Simulation summary

Q: What does DFT (r2SCAN) give for triclinic MnFe4Ga (P-1, #2)?
A: The maximum local magnetic moment is 3.43 Bohr magnetons, the magnetisation μ0M is 2.15 T, the absolute spin polarisation at the Fermi level is 42 % and the ferromagnetic stabilization energy relative to the lowest competing magnetic order is 59 meV per magnetic atom.

Task: estimate the DFT (r2SCAN) result for a (101)-oriented surface of orthorhombic YNiSi (Pnma, #62).
Answer: NH3 adsorption energy ΔE_ads in the molecular state from r2SCAN -0.97 eV

Q: What does r2SCAN+rVV10 give for orthorhombic Cu16Cd7FeSn8Te16S16 (Fmm2, #42)?
A: The B0 is 61 GPa.

Q: What does DFT (r2SCAN) give for a (11-24)-oriented surface of hexagonal NdPdSb (P6_3/mmc, #194)?
A: The E_surf is 0.95 J/m^2.

Task: estimate the DFT (r2SCAN) result for the (201) surface of Bi3InS6 (P21/m).
Answer: E_surf 0.25 J/m^2

Q: What does DFT (r2SCAN) give for tetragonal Sm8Pd7CuSb16 (I-4m2, #119) (spin-restricted)?
A: The cell volume per atom is 24.1 Å³/atom.

Task: estimate the hybrid DFT (HSE06) result for orthorhombic AgSbS (Pnma, #62).
Answer: calculated Eg^dir 0.87 eV

Q: What does hybrid DFT (HSE06) give for chalcopyrite CuAlSe2 (I-42d, #122)?
A: The calculated Eg^dir is 2.33 eV and the calculated Eg^SOC is 2.28 eV.
In experiments on CuAlSe2 (I-42d), the band gap is 2.65 eV (chalcopyrite, 110 K, direct) and the band gap is 2.7 eV.

Task: estimate the hybrid DFT (HSE06) result for Mg2HgSe3 (Cc).
Answer: calculated Eg^dir 2.15 eV

Task: estimate the r2SCAN+rVV10 result for a neutral Sb vacancy in orthorhombic BiSbSe3 (Pnma).
Answer: vacancy-induced change in total magnetic moment 1 Bohr magnetons

Q: What does r2SCAN, over all directions give for orthorhombic ZrSnTe4 (Cmc2_1, #36)?
A: The electron band mass is 0.43 m₀.

Task: estimate the DFT (r2SCAN) result for hexagonal Zr6NiGa2 (P-62m, #189).
Answer: magnetic moment 0.08 μB/atom

Task: estimate the RPBE result for Ta10Al6B (P-31m) (remark: +0.84 eV on another face).
Answer: difference in adsorption energy (H minus OH) calculated with the RPBE functional 0.51 eV

Task: estimate the DFT (PBEsol) result for AlB2-type TiB2 (P6/mmm, #191).
Answer: enthalpy of formation -1.12 eV per atom
Experimentally, TiB2 (P6/mmm) has a formation enthalpy of -77.4 kcal/mol (298 K, oxygen bomb calorimetry).

Task: estimate the r2SCAN+U result for triclinic SrCaCo(PO4)2 (P-1, #2).
Answer: magnetic moment 0.00 μB/atom

Task: estimate the r2SCAN+rVV10 result for a (20-1)-oriented surface of monoclinic MnVTe3 (P2_1/m, #11).
Answer: work function 5.07 eV